Computed values

Within PBEsol+SOC, α-Sr2CrO4 (space group No. 139) is found to have a total magnetic moment per atom of 0.3 μB per atom. Within PBEsol0+SOC, Al4GeHfO10 (space group No. 38) is found to have a V/N of 10 Å³ per atom. GaPS2TeSe (space group No. 1) was studied in DFT-r2SCAN, where its calculated density equals 3.810 g/cm³, its mean distance to the closest neighbouring atom equals 2.196 Å, its unit-cell edge length a equals 5.809 Å, its unit cell dimension b equals 6.010 Å, its c-axis lattice parameter equals 6.012 Å and its average of the 4 shortest interatomic distances from the Ga site equals 2.420 Å. Within DFT-PBEsol, ordered Hf1.5Zr0.5CN (space group No. 65) is found to have an electron-phonon interaction constant lambda of 0.418 and a mean free path of electrons at 300 K of 10.12 nm. CsRbSe (space group No. 216) was studied in MS1, where its average electron effective mass equals 0.36 m_e. Al2SiS (space group No. 122) was studied in MS2, where its reciprocal of the direction-averaged inverse hole effective mass equals 0.650 m_e. ZrP2 (space group No. 191) was studied in DFT-PBEsol, where its wavenumber of the lowest-lying optical phonon at the Brillouin zone centre (negative if imaginary) equals 117.4 cm^-1. Ti3TaGa2N2 (space group No. 156) was studied in DFT-PBEsol, where its ΔE_f equals -1.2 eV atom⁻¹. Within DFT-HSE06, Si2CGe (space group No. 186) (-2.25% biaxial strain in the (0001) plane) is found to have a calculated band-gap energy of 0.0 eV. Within DFT-PBEsol, Cd2HgZnS4 (space group P-4m2) is found to have a bulk modulus of 65 GPa. Ti5Pd (space group No. 123) was studied in DFT-r2SCAN (remark: without LO-TO splitting), where its highest phonon wavenumber at q = 0 (without LO–TO splitting) equals 270 cm^-1. LiInSn2O6 (space group R3) was studied in DFT-PBEsol, where its ε(0) equals 14. AuZn2Al6 (space group No. 189) was studied in HISS, where its D(E) averaged from about 0.2 eV below to about 0.2 eV above E_F equals 0.214 states/eV per atom. Within DFT-PBEsol, LaTeF (space group No. 166) is found to have a ΔE_f of -2.6 eV atom⁻¹. Within DFT (LDA), ordered AlTe0.75Se0.25At (space group No. 1) is found to have a calculated minimum direct band gap of 1.019 eV. Within DFT-r2SCAN, Ba4Li3AgP4 (space group No. 44) is found to have a ΔE_f of -1.1 eV atom⁻¹. Within DFT-r2SCAN, Mg2Hf4CN (space group No. 164) is found to have a ΔE_f of -0.7 eV atom⁻¹. Mg2CuAgAl2 (space group C2/m) was studied in EAM (force field), where its V/N equals 18 Å³ per atom. Within DFT-HSE06, RuSi (space group No. 62) is found to have a D(E) averaged from about 0.2 eV below to about 0.2 eV above E_F of 0.407 states/eV per atom. Sc3InO6 (space group R-3) was studied in r2SCAN+D3(BJ), where its reciprocal of the direction-averaged inverse hole effective mass equals 2.454 m_e. Within MACE-MPA-0 (machine-learned potential), ScBiO4 (space group P2/c) is found to have an elastic Debye temperature θ_D of 426.4 K. Within DFT-PBEsol, In2Ga3BAs6 (space group No. 25) is found to have an elastic Debye temperature θ_D of 305.1 K. LiNbO2 (space group No. 194) (-3% uniaxial strain along [11-20]) was studied in r2SCAN+D3(BJ)-ATM, where its wavenumber of the lowest-lying optical phonon at the Brillouin zone centre (negative if imaginary) equals 73.41 cm^-1, its relative permittivity ε_r (electronic contribution, averaged over directions) equals 8.187 and its long-wavelength index of refraction (isotropic average) equals 2.861. ordered Zn0.2Hg0.8Se (space group No. 119) was studied in DFT-PBEsol, where its V/N equals 27 Å³ per atom. InAlTe3 (space group No. 11) (+2.4% shear strain between [010] and [001]) was studied in HSE06+D3, where its calculated minimum direct band gap equals 1.302 eV, its strain energy equals 0.309 meV/atom and its shearing stress (τ) equals 0.117 GPa. Within PET-MAD-S 1.6 (machine-learned potential), CaLa2GeN (space group No. 123) is found to have a ΔE_f of -1.1 eV atom⁻¹. Within DFT-r2SCAN, La3Tl3S3Te2Se (space group No. 8) is found to have a calculated band-gap energy of 1.9 eV. Within LDA (VWN), ordered Zr2.5Ti0.5Sn (space group No. 139) is found to have a D(E) averaged from about 0.2 eV below to about 0.2 eV above E_F of 1.338 states/eV per atom. ordered W0.5Mo0.5Ru2Rh (space group No. 38) was studied in DFT-PBEsol, where its bulk modulus equals 328 GPa. ordered AgIn0.5Ga0.5Se2 (space group No. 121) was studied in DFT-r2SCAN (remark: doubtful: the gap is so narrow that the bands may be inverted), where its reciprocal of the direction-averaged inverse hole effective mass equals 0.132 m_e. Within DFT-r2SCAN, GaAlN2 (space group I-42d) (remark: without LO-TO splitting) is found to have a highest phonon wavenumber at q = 0 (without LO–TO splitting) of 730 cm^-1. ordered GaP0.8As0.2 (space group No. 119) was studied in PET-OMAD-S (machine-learned potential), where its V/N equals 21 Å³ per atom.